hexagonal niobium disilicide (P6_222), Os_Si, Δμ_i ≤ 0 and vacancy E_f ≥ 0 as the only bounds on the rich limits, no limits from other compounds
functional: r2SCAN
remark: not checked against measurements
solution energy (Nb-rich, Os from bulk Os): 1.54 eV
solution energy (Si-rich, Os from bulk Os): 2.34 eV

a shorted capacitor of polar (Pca21) Hf0.5Zr0.5O2 (001) between Mo(111) electrodes, 8 cation planes thick, ordered alloy, bcc Mo strained to fit the film, abrupt single-domain model, polarization counted from cubic fluorite
functional: r²SCAN+rVV10
remark: this method missed its lab check; the electrode is strained by up to 6.3%; an electrode reconstructed; includes any change in the interface's bonding
change in the electron barrier on polarization switching (pointing away from the electrode minus toward it): -1.10 eV
effective screening length: -0.072 Å

Ru(0001) (clean surface), C atom (in CH3; bonded to 3 H, and to 3 Ru of the surface; one of 3 alike) of the adsorbed product of the step AlMe2* → AlMe* + Me* (earlier: AlMe3 monomer dissociates at its bond to Me), adsorbed at an areal density of 0.99/nm²
functional: RPBE ΔSCF on r²SCAN+rVV10 geometries
remark: its lab check passed, but had no case like this; one Me had left the Al atom beforehand, which the equation doesn't show; the product may have lower forms
core-level C 1s binding energy (from the Fermi level, calibrated to one measured line): 284.29 eV

initially bare Al(111), then modified (added H: 3.6 per nm²), recoil ejection of AlH from the surface, kick along the outward normal to the group AlH as a whole, which has 6 Al-Al bonds to the surface and whose Al lies 1.61 Å below the highest atom, 0.83 nm² cell at 0 K
functional: r2SCAN
remark: this method missed its lab check on differences between elements' cohesive energies
frozen-atom removal energy (to take neutral AlH far away with every atom frozen): 3.17 eV